Computed values

GGA-PBEsol run on Fe2PtNi [Pmmm] finished: magnetization M = 1.58 μB/atom
GGA-PBEsol run on MoRu2IrO8 [Pm] (remark: doubtful: the cell isn't fully relaxed) finished: magnetization M = 0.00 μB/atom
PW91 run on VO2(B) [C2/m] finished: magnetization M = 0.33 μB/atom
LDA (VWN) run on CoPt2Ni [Pmmm], (110) surface, d_slab = 8.6 Å finished: magnetization M = 0.81 μB/atom
LDA run on Pt2Ni, thin (0001)-oriented layer, thickness ≈ 13 Å, indexed as {111} in the underlying cubic cell, Pd substituted for the outermost Pt (remark: doubtful) finished: magnetization M = 0.48 μB/atom
GGA-PBE run on B2 CoFe [Pm-3m], (110) surface, d_slab = 12.1 Å finished: magnetization M = 2.27 μB/atom
GGA-PBEsol run on MnAu2 [I4/mmm], (001) surface, 4.3 Å film finished: magnetization M = 1.49 μB/atom
GGA-PBE run on L12 Ni3Pt [Pm-3m] finished: magnetization M = 0.61 μB/atom [lab value: saturation moment per atom = 0.38 μB (Cu3Au type (L1_2), ordered, annealed, ordered; extrapolated to 0 K)]
r²SCAN run on CaCu5-type YNi5 finished: magnetization M = 0.30 μB/atom
PBE+U run on MnPtS4, sheet finished: magnetization M = 0.50 μB/atom
GGA-PBEsol run on Li2VAlO4 [Pmmn] finished: magnetization M = 0.25 μB/atom
r²SCAN run on CeAsS [P4/nmm], (100) surface, d_slab = 5.9 Å finished: magnetization M = 0.16 μB/atom
GGA-PBEsol run on α-Sr2VO4 [I4/mmm], (001) surface, d_slab = 12.6 Å finished: magnetization M = 0.11 μB/atom
LDA run on Mg4Ir10CoNiB4 [P4/m] finished: magnetization M = 0.11 μB/atom
GGA-PBE run on RuMnO4 [Cmmm], (010) surface, d_slab = 12.8 Å (remark: doubtful: the run may have ended in a false, metastable or unconverged electronic or spin state) finished: magnetization M = 0.47 μB/atom
LDA run on VTeSe [P3m1], atomically thin sheet, 2 monolayers finished: magnetization M = 0.16 μB/atom
LDA run on Ni3Fe [I4/mmm], (100) surface, d_slab = 5.3 Å finished: magnetization M = 1.22 μB/atom
PW91 run on Co2Pd [Immm] finished: magnetization M = 1.26 μB/atom
rev-vdW-DF2 run on ordered MnSe0.5Te0.5 [P4mm] finished: magnetization M = 0.72 μB/atom
GGA-PBE run on MoFeCuMg [P4mm] finished: magnetization M = 0.59 μB/atom
GGA-PBEsol run on Fe2As [P4/nmm], (001) surface, 11.5 Å film finished: magnetization M = 1.11 μB/atom
GGA-PBE run on VSe [P63/mmc], (10-10) surface, d_slab = 15.8 Å finished: magnetization M = 1.02 μB/atom
LDA run on CoPd [P-3m1], (10-10) surface, 4.5 Å film finished: magnetization M = 1.07 μB/atom
r2SCAN+rVV10 run on VTa2NbO8 [Cmm2] finished: magnetization M = 0.33 μB/atom
rev-vdW-DF2 run on Cr2SbBr2I [Pmm2], atomically thin sheet, 2 monolayers finished: magnetization M = 1.12 μB/atom
GGA-PBEsol run on MnS2 [Fd-3m] finished: magnetization M = 0.94 μB/atom
LDA run on Fe2CoAu [Pmmm] finished: magnetization M = 1.74 μB/atom
r²SCAN run on VZrCN [P3m1] finished: magnetization M = 0.26 μB/atom
GGA-PBEsol run on FeRh, (110) film, about 10 Å thick, with Mn for the outermost Fe finished: magnetization M = 2.18 μB/atom
PBE+D3(BJ) run on VNbAs2Br2 [Cm] finished: magnetization M = 0.18 μB/atom
r2SCAN+rVV10 run on H2CrO2 [Cmc21], atomically thin sheet, 2 monolayers (remark: not the ground state) finished: magnetization M = 0.80 μB/atom
GGA-PBE run on CoSbO4 [I-4m2], (100) surface, d_slab = 7.8 Å finished: magnetization M = 0.24 μB/atom